| Compound | Case | Functional | Remark | Result |
|---|---|---|---|---|
| hydrogen-terminated silicon (110) with one Si-H bond per top-layer atom | etch step (*Si)Si(OH)3 + HF(g) → *SiH + SiF(OH)3(g) (HF breaking the last Si-Si back bond; once the site has reacted with 2 H2O), periodic slab with a lateral area of 1.25 nm² | HSE06-D3(BJ)//r2SCAN+rVV10 with a ωB97M-V cluster correction | not checked against measurements; may include the relief of strain in an etched pit | ΔE_rxn with reactants and products at infinite separation -2.89 eV; energy change on forming the adsorbed products from the separated reactants -3.20 eV; E_des of the gaseous product 0.31 eV |
| decomposition of HCHO* to CH2* + O* over Ru(0001) in the presence of coadsorbed cyclopentadienyl (Cp) at 1.9 nm⁻² | simulation cell of 1.59 nm² in the surface plane | optB88-vdW//rev-vdW-DF2 | not checked against measurements | ΔE_rxn (species adsorbed separately) -0.99 eV |
| the reaction CHCCHCCH* → CHCCHCC* + H* on Ir(100) | - | r2SCAN+rVV10//rev-vdW-DF2 | not checked against measurements | ΔE_rxn (species adsorbed separately) 0.17 eV |
| reaction Ru(Me-amd)* → Ru(CH3NC(CH3)NCH2)* + H* on Al/Ru-terminated RuAl(110) | Me-amd: N,N'-dimethylacetamidinate | rev-vdW-DF2 | this method puts whole depositions too far uphill | ΔE_rxn (species adsorbed separately) -0.43 eV |
| HfNBr3(ads) → HfBr3(ads) + N(ads) on HfN(100) (Hf/N termination) | - | rev-vdW-DF2 | this method puts whole depositions too far uphill | ΔE_rxn (species adsorbed separately) 2.88 eV |
| CH2NH2* → CHNH2* + H*, Al/Cu-terminated η2-CuAl(001), axes b < c < a | - | optB88-vdW//rev-vdW-DF2 | not checked against measurements | ΔE_rxn (species adsorbed separately) 0.75 eV |
| reaction Zr(C2H4)I3* → ZrI3* + C2H4* on Al-terminated D0₂₃-ZrAl3(110) | - | r2SCAN+rVV10//rev-vdW-DF2 | this method puts whole depositions too far uphill | ΔE_rxn (species adsorbed separately) 0.46 eV |